Computed values

vdW-DF-cx gives Ga4NP2As (space group P3m1) a density of states within about 0.2 eV of the Fermi level of 0.056 states/eV per atom.
r2SCAN predicts that B2 MnPd (biaxial ε∥ = +2.4%, (001) plane) (remark: not the ground state) has a density of states within about 0.2 eV of the Fermi level of 0.371 states/eV per atom, a mean Fermi velocity of 6.855 10⁵ m/s, a spin polarisation near the Fermi level of -32.68 %, a largest spin moment on one atom of 4.241 μB, an orbital moment of the most magnetic element of 0.000 μB and a mean in-plane stress, positive in tension of 1.201 GPa. Measurements on unstrained MnPd (P4/mmm) find an ordered moment of 4.4 μB (for Mn, neutron diffraction).
PBEsol gives Au2SnSb2 (space group R-3m) a density of states within about 0.2 eV of the Fermi level of 0.486 states/eV per atom.
r2SCAN-L predicts that the Ni-Cu-Al compound NiCuAl (space group Imma) (under 6 GPa pressure) has a density of states within about 0.2 eV of the Fermi level of 0.497 states/eV per atom.